crystal & symmetry & case & functional & remark & result \\
\hline
NbWMo & P3m1 & -2% biaxial strain in the (0001) plane & PET-OMat-S (machine-learned potential) & - & V/N 16.4 Å^3/atom \\
L12 Pd3La & - & - & PBEsol & doubtful & average DOS within approximately ±0.2 eV of the Fermi level 0.241 states/eV per atom \\
high-temperature clinoenstatite (MgSiO3) & C2/c & -3% biaxial strain in the (001) plane & PW91 & - & E(ε) − E(0) 12.69 meV atom⁻¹; average in-plane normal stress (+ tensile, − compressive) -5.524 GPa \\
InSb2Ga3N6 & P31m & - & PET-OMat-S (machine-learned potential) & - & stiffness matrix element C44 0.99 GPa; Poisson's ratio νH in the Hill approximation 0.394 \\